Calculations on the gas-phase reaction Si(CH3)3(OCH3) + Si(OH)(NH2)3 → Si(CH3)3(OSi(NH2)3) + CH3OH (second reactant: a molecular model of a silanol on nitride; surface modeled: silicon nitride) with ωB97X-D3(BJ) yield an entropy of reaction at 298 K and 1 bar of -18.9 J/(mol K) and a vibrational zero-point term in Δ_rH of 0.9 kJ/mol. With ωB97X-D3(BJ), we obtain for the gas-phase conversion of TaI5 to Ta(SiHCl2)I4 via silylation by SiH2Cl2 with release of HI an entropy of reaction at 298 K and 1 bar of -12.9 J/(mol K) and a vibrational zero-point term in Δ_rH of -6.7 kJ/mol. With ωB97X-D3(BJ), we obtain for the gas-phase ligand exchange Ir(acac)(cod) + Si2H6 → IrH(cod) + CH3C(O)CHC(CH3)OSiH2SiH3 (acac: acetylacetonate, cod: 1,5-cyclooctadiene) an entropy of reaction at 298 K and 1 bar of 42.5 J/(mol K) and a vibrational zero-point term in Δ_rH of 0.3 kJ/mol. Calculations on the gas-phase abstraction ReCl5 + SiH3 → ReCl4 + SiH3Cl with ωB97X-D3(BJ) yield an entropy of reaction at 298 K and 1 bar of 18.0 J/(mol K) and a vibrational zero-point term in Δ_rH of 7.8 kJ/mol. Calculations on the vapor-phase conversion of YCl3 and SiH3 into YCl2 and SiH3Cl by an abstraction mechanism with ωB97X-D3(BJ) yield an entropy of reaction at 298 K and 1 bar of 2.8 J/(mol K) and a vibrational zero-point term in Δ_rH of 10.3 kJ/mol. Calculations on the gas-phase reaction MoOF4 + cyclo[NHSiH2NHSiH2] → MoO(cyclo[NSiH2NHSiH2])F3 + HF (second reactant: a molecular model of a silazane ring of two Si; surface modeled: silicon nitride) with ωB97X-D3(BJ) (remark: a structure keeps a stray imaginary mode) yield an entropy of reaction at 298 K and 1 bar of -12.3 J/(mol K) and a vibrational zero-point term in Δ_rH of -6.3 kJ/mol. Calculations on the gas-phase protolysis Mo(N(CH3)2)4 + HCl → Mo(N(CH3)2)3Cl + HN(CH3)2 with ωB97X-D3(BJ) yield an entropy of reaction at 298 K and 1 bar of 43.4 J/(mol K) and a vibrational zero-point term in Δ_rH of 15.2 kJ/mol. Calculations on the vapor-phase ligand metathesis of Si(OCH3)4 with AlH3 giving SiH(OCH3)3 and AlH2(CH3O) with ωB97X-D3(BJ) yield an entropy of reaction at 298 K and 1 bar of 41.8 J/(mol K) and a vibrational zero-point term in Δ_rH of 6.0 kJ/mol. Calculations on the gas-phase reaction HCl + SiH(OSiH3)3 → H2 + SiCl(OSiH3)3 (second reactant: a molecular model of a hydride; surface modeled: silica) with ωB97X-D3(BJ) yield an entropy of reaction at 298 K and 1 bar of -5.3 J/(mol K) and a vibrational zero-point term in Δ_rH of -10.7 kJ/mol. With ωB97X-D3(BJ), we obtain for the gas-phase protolysis WCl6 + HI → WCl5I + HCl an entropy of reaction at 298 K and 1 bar of 13.9 J/(mol K) and a vibrational zero-point term in Δ_rH of 1.4 kJ/mol. Calculations on the protolytic cleavage of a ligand from NbCl5 by CH3CH(CH3)OH yielding Nb(CH3CH(CH3)O)Cl4 and HCl in the gas phase with ωB97X-D3(BJ) yield an entropy of reaction at 298 K and 1 bar of -14.2 J/(mol K) and a vibrational zero-point term in Δ_rH of -11.1 kJ/mol. Calculations on the gas-phase oxidative addition Ir(C2H4)(acac) + H2O → IrH(C2H4)(acac)(OH) (acac: acetylacetonate) with ωB97X-D3(BJ) yield an entropy of reaction at 298 K and 1 bar of -155.4 J/(mol K) and a vibrational zero-point term in Δ_rH of 8.2 kJ/mol. Calculations on the vapor-phase ligand metathesis of SnCl4 with AlH(CH3)2 giving SnHCl3 and Al(CH3)2Cl with ωB97X-D3(BJ) yield an entropy of reaction at 298 K and 1 bar of 12.3 J/(mol K) and a vibrational zero-point term in Δ_rH of 3.3 kJ/mol. With ωB97X-D3(BJ), we obtain for Ga(CH3)3 + SiH2 → Ga(SiH2CH3)(CH3)2 (insertion, gas phase) an entropy of reaction at 298 K and 1 bar of -136.9 J/(mol K) and a vibrational zero-point term in Δ_rH of 17.8 kJ/mol. With ωB97X-D3(BJ), we obtain for the reaction of HfF4 with HCOOH to form Hf(HCOO)F3 and HF in the gas phase an entropy of reaction at 298 K and 1 bar of -10.3 J/(mol K) and a vibrational zero-point term in Δ_rH of -6.9 kJ/mol. With ωB97X-D3(BJ), we obtain for the gas-phase conversion of TiCl4 to Ti(SiH3)Cl3 via silylation by SiH4 with release of HCl an entropy of reaction at 298 K and 1 bar of 23.3 J/(mol K) and a vibrational zero-point term in Δ_rH of -3.9 kJ/mol. With ωB97X-D3(BJ), we obtain for vapor-phase BH3 addition to WOF4 producing WH(BH2O)F4 an entropy of reaction at 298 K and 1 bar of -115.8 J/(mol K) and a vibrational zero-point term in Δ_rH of 9.9 kJ/mol. With ωB97X-D3(BJ), we obtain for vapor-phase Si2H6 addition to MoO2Br2 producing Mo(SiH3O)2Br2 an entropy of reaction at 298 K and 1 bar of -137.3 J/(mol K) and a vibrational zero-point term in Δ_rH of 9.4 kJ/mol. With ωB97X-D3(BJ), we obtain for the gas-phase oxidative addition Rh(EtCp) + HCl → RhH(EtCp)Cl an entropy of reaction at 298 K and 1 bar of -160.3 J/(mol K) and a vibrational zero-point term in Δ_rH of 10.7 kJ/mol. With ωB97X-D3(BJ), we obtain for the gas-phase reaction MoCl5 + Si(OH)(OSiH3)3 → Mo(OSi(OSiH3)3)Cl4 + HCl (second reactant: a molecular model of a lone silanol; surface modeled: silica) an entropy of reaction at 298 K and 1 bar of -65.9 J/(mol K) and a vibrational zero-point term in Δ_rH of -7.3 kJ/mol. Calculations on the gas-phase reaction Hf(CH3O)3Cp + cyclo[CH2SiH2CH2SiH2] → Hf(CH2SiH2CH2SiH2(cyclo[CHCHCHCHCH]))(CH3O)3 (second reactant: a molecular model of a carbosilane ring of two Si; surface modeled: a low-k organosilicate) with ωB97X-D3(BJ) yield an entropy of reaction at 298 K and 1 bar of -173.6 J/(mol K) and a vibrational zero-point term in Δ_rH of 2.8 kJ/mol. Calculations on the vapor-phase ligand metathesis of Zn(CH3)2 with SiH2Cl2 giving Zn(CH3)Cl and SiH2ClCH3 with ωB97X-D3(BJ) yield an entropy of reaction at 298 K and 1 bar of -2.5 J/(mol K) and a vibrational zero-point term in Δ_rH of 3.4 kJ/mol. Calculations on the vapor-phase ligand metathesis of MoF5 with Al(CH3)3 giving Mo(CH3)F4 and Al(CH3)2F with ωB97X-D3(BJ) yield an entropy of reaction at 298 K and 1 bar of 8.1 J/(mol K) and a vibrational zero-point term in Δ_rH of 3.2 kJ/mol. Calculations on the gas-phase reaction of CuCl with SiH4 giving the oxidative-addition product CuH(SiH3)Cl with ωB97X-D3(BJ) (remark: a species has a lower, rearranged form; a species is a high-lying triplet, not what would really form) yield an entropy of reaction at 298 K and 1 bar of -84.3 J/(mol K) and a vibrational zero-point term in Δ_rH of -5.8 kJ/mol.